Computed values

PBEsol gives vacancy-mediated Au diffusion on the Ni sublattice in fcc Ni (path: the lowest for long-range travel) (remark: the same calculation in RPBE missed its lab check) a migration volume (positive if pressure raises the barrier) of 1.7 Å³, a lowest slope of migration energy vs. tensile biaxial strain in the (111) plane among hop orientations of -45 meV/%, a strain derivative of the migration barrier for biaxial strain in the (111) plane (tensile positive), maximum over orientations of -21 meV/%, a lowest (signed) strain coefficient of the migration energy among orientations, under uniaxial tension along [100] of -92 meV/% and a maximum strain derivative of the migration barrier over orientations, uniaxial stress along [100] (tensile strain positive) of 44 meV/%.
PBEsol gives Fe interstitial migration in hexagonal GaN (path: the lowest for long-range travel within one plane, charge +1) (remark: a rival form or path lies close; not checked against measurements) a migration volume (positive if pressure raises the barrier) of 2.2 Å³.
RPBE gives vacancy-mediated Ga diffusion on the W sublattice in body-centered cubic W (path: the lowest for long-range travel) (remark: the same calculation in PBEsol missed its lab check) a migration volume (positive if pressure raises the barrier) of 0.3 Å³, a lowest slope of migration energy vs. tensile biaxial strain in the (110) plane among hop orientations of -68 meV/%, a strain derivative of the migration barrier for biaxial strain in the (110) plane (tensile positive), maximum over orientations of 40 meV/%, a lowest (signed) strain coefficient of the migration energy among orientations, under uniaxial tension along [100] of -15 meV/% and a maximum strain derivative of the migration barrier over orientations, uniaxial stress along [100] (tensile strain positive) of 3 meV/%.
HSE06 predicts that Sn migration by the vacancy mechanism in rutile GeO2 (P42/mnm) (path: the lowest for long-range travel along one line, on Ge's site, paired with a vacancy of Ge, charge -4) (remark: a rival form or path lies close; not checked against measurements) has a migration volume (positive if pressure raises the barrier) of 0.4 Å³, a biaxial strain sensitivity of the activation energy for migration, (001) plane, tension positive of -6 meV/%, a lowest (signed) strain coefficient of the migration energy among orientations, under uniaxial tension along [100] of -119 meV/% and a maximum strain derivative of the migration barrier over orientations, uniaxial stress along [100] (tensile strain positive) of 115 meV/%.
r²SCAN gives Cr migration by the interstitial mechanism in zinc-blende GaAs (F-43m) (path: the lowest for long-range travel, charge +1) (remark: this method missed its lab check) a migration volume (positive if pressure raises the barrier) of 5.5 Å³, a biaxial strain sensitivity of the activation energy for migration, (001) plane, tension positive of -29 meV/%, a lowest (signed) strain coefficient of the migration energy among orientations, under uniaxial tension along [110] of -24 meV/% and a maximum strain derivative of the migration barrier over orientations, uniaxial stress along [110] (tensile strain positive) of -4 meV/%.